Computed values

Task: estimate the HSE06 hybrid DFT result for hydrogen interstitial close to the amorphous HfO2/amorphous Al2O3 interface (on the a-Al2O3 side, 4.6 Å from interface 2, bonds: 1 O at charge +1, 2 Al at charge -1) (remark: one site in one model; this method missed its lab check).
Answer: thermodynamic charge-state transition energy (+1/-1) measured from the valence band top of amorphous HfO2 3.75 eV, EC − Et (+1/-1, a-HfO2) 1.80 eV, thermodynamic charge-state transition energy (+1/-1) measured from the valence band top of amorphous Al2O3 3.69 eV and EC − Et (+1/-1, a-Al2O3) 1.75 eV

Task: estimate the B2GP-PLYP-D3(BJ)//ωB97X-D3(BJ) result for the gas-phase dissociative electron attachment e⁻ + SiCpMe → SiCp⁻ (rearranged) + CH3 (remark: not checked against measurements; a ground state's spin is unsure).
Answer: thermochemical reaction threshold ΔE(0 K) 2.31 eV

Q: What does ωB97M-V//r²SCAN+rVV10 give for SiH4 on NH2/H-terminated Si(100)-(2×1), one of each per dimer, with the NH2 groups all on one side of the dimer row (molecularly adsorbed at 0.85 per nm²) (remark: not checked against measurements)?
A: The electronic adsorption energy ΔE_ads, exothermic negative is -0.25 eV.

Task: estimate the a collision-limit estimate on r²SCAN-D4//PBE0-D3(BJ) result for the gas-phase reaction ReO3Cl → ReO3 + Cl (remark: not checked against measurements).
Answer: log10 k∞ (s⁻¹), upper bound, 200 °C -29.4, log10 k∞ (s⁻¹), upper bound, 300 °C -21.3 and log10 k∞ (s⁻¹), upper bound, 400 °C -15.6

Q: What does scalar-relativistic PBE0 give for the isolated neutral S–Mn diatomic system (lowest state identified, atoms colliding head-on, vs. initial relative kinetic energy) (remark: not checked against measurements)?
A: The apsis of the collision at 1 eV is 1.588 angstrom, the apsis of the collision at 3 eV is 1.520 angstrom, the apsis of the collision at 10 eV is 1.368 angstrom, the apsis of the collision at 30 eV is 1.155 angstrom, the apsis of the collision at 100 eV is 0.898 angstrom and the apsis of the collision at 300 eV is 0.690 angstrom.

Q: What does r²SCAN+rVV10 give for a parallel bilayer of PtSe2 with its upper layer shifted 1/6 of the cell's long diagonal from AbC CaB stacking (sites lettered from the bottom, anions in capitals, AbC AbC is at 1/3) (remark: not checked against measurements)?
A: The relative stacking energy (AbC AbC taken as zero) is 71.21 meV per unit cell and the d_int (distance between the layers' facing atomic planes) is 3.485 angstrom.

Q: What does r²SCAN+rVV10//rev-vdW-DF2 give for Ti(CH3NCH2)(N(CH3)2) adsorbed on Si/Ti-terminated C54-TiSi2(131) (axes a < b < c) (remark: the same calculation in rev-vdW-DF2 missed its lab check)?
A: The E_form using solid Ti and CH4, NH3 and H2 gases as references is 0.55 eV.

Q: What does r²SCAN+rVV10 give for an isolated slab with 6 metal-atom layers built from bulk P21/c HfO2 in the (001) orientation (2×1 cell, bare, doped with 2 La for Hf and 1 O vacancy per 53 Å² cell, dopants in the outermost cation layer) (remark: not checked against measurements; includes a lasting rearrangement of the host; the k-mesh can miss a band edge)?
A: The ionization energy (IE) on the side nearer the dopant atoms is 5.58 eV, the E_vac − E_VBM at the far surface is 7.40 eV, the surface electron affinity on the side of the slab closer to the dopants is 1.62 eV, the χ (surface far from the dopants) is 3.43 eV and the theoretical electronic band gap (counting any surface states) is 3.96 eV.

Task: estimate the LAK on r²SCAN geometries result for a Zn atom (bonded to 3 O; to 4 O without the defect; 3.63 Å from the defect) at an O vacancy holding one H (charge -1; as H on metal; the missing O was bonded to 2 In and 1 Zn; nearest metals In at 1.9 Å, Zn at 2.1 Å, In at 2.2 Å, In at 3.2 Å and Zn at 3.6 Å) in amorphous indium-zinc oxide (1:1 In:Zn) (remark: such values missed their lab check; a learned potential made the glass; the structure isn't a minimum in HSE06; it may ionize in a larger cell; metals trap two of the electrons, and in HSE06 such forms are almost never as stable as charge +1).
Answer: nuclear quadrupole coupling constant C_Q of ⁶⁷Zn -24.0 MHz

Task: estimate the r²SCAN+rVV10 result for polar orthorhombic (Pca21) ZrO2 with Nb on 12.5% of the cation sites and N on 6.25% of the anion sites (cell and ions relaxed to zero stress, single Zr28Nb4O60N4 SQS cell, single-domain state, 1 along the long axis, 3 along P measured from the fluorite phase) (remark: not checked against measurements).
Answer: elastic tensor component C44 86 GPa, elastic tensor component C55 88 GPa and elastic tensor component C66 123 GPa

Task: estimate the r²SCAN+rVV10 result for an isolated slab with 8 metal-atom layers built from bulk P21/c HfO2 in the (-101) orientation (NH3 uptake: 1 per 35 Å² per face) (remark: not checked against measurements; sensitive to the arrangement of H).
Answer: expansion (+) or contraction (−) of the 1–2 cation layer spacing relative to bulk (numbering starts at the face with the higher vacuum level) -6.0 %, expansion (+) or contraction (−) of the 2–3 cation layer spacing relative to bulk (numbering starts at the face with the higher vacuum level) 3.9 %, expansion (+) or contraction (−) of the 3–4 cation layer spacing relative to bulk (numbering starts at the face with the higher vacuum level) 0.0 %, expansion (+) or contraction (−) of the 4–5 cation layer spacing relative to bulk (numbering starts at the face with the higher vacuum level) -0.4 %, expansion (+) or contraction (−) of the 5–6 cation layer spacing relative to bulk (numbering starts at the face with the higher vacuum level) 1.2 % and expansion (+) or contraction (−) of the 6–7 cation layer spacing relative to bulk (numbering starts at the face with the higher vacuum level) -0.6 %

Task: estimate the RPBE//rev-vdW-DF2 result for the bond scission of adsorbed CH3CH2OH that gives CH2CH2OH* and H* on copper (111).
Answer: apparent activation barrier, referenced to the gas-phase reactant 1.92 eV

Q: What does PBE0-D3(BJ) on r²SCAN+rVV10 geometries give for one Cl2 molecule in SiO2 glass (deepest energy well in a single cell, centered 3 Å from the closest atom of the undisturbed matrix, with a closest contact of 2.80 Å between Cl and O) (remark: not checked against measurements; a learned potential made the glass)?
A: The E(host + dissolved gas) − E(host) − E(free gas) is -0.37 eV.

Q: What does r2SCAN meta-GGA give for an O atom (bonded to 4 In at 2.14 to 2.27 Å) in amorphous indium-gallium oxide (1:1 In:Ga) (quenched structure 3, no defects) (remark: such values missed their lab check; a learned potential made the glass)?
A: The ¹⁷O QCC (C_Q) is 2.03 MHz and the quadrupolar asymmetry parameter ηQ is 0.17.

Task: estimate the DFT (PBEsol) result for polar orthorhombic (Pca21) Hf0.5Zr0.5O2 with Sc on 12.5% of the cation sites and compensating vacancies on 3.12% of the O sites (stress-free, one quasi-random Hf14Zr14Sc4O62 cell, single domain, axis 1 the long one and 3 along the polarization as counted from fluorite) (remark: not checked against measurements; functionals disagree widely).
Answer: e33 piezoelectric coefficient -0.34 C/m²

Task: estimate the transition-state theory on rev-vdW-DF2//r²SCAN+rVV10 result for HfCl4 adsorbed on a full inhibitor layer of bis(dimethylamino)dimethylsilane (bound by SiMe2(NMe2)2 + H* → SiC4H12N* + C2H7N; 1.4 per nm²) on Cu2O(100) with 5.6 bridging OH per nm² (a model of copper's native oxide) (1.43 nm² cell) (remark: not checked against measurements; with estimated vibrations).
Answer: Arrhenius activation energy of molecular desorption at 250 °C 1.22 eV, 150 °C rate constant for desorption as the intact molecule, as log10(k/s⁻¹) 3.1, 250 °C rate constant for desorption as the intact molecule, as log10(k/s⁻¹) 5.8 and 350 °C rate constant for desorption as the intact molecule, as log10(k/s⁻¹) 7.7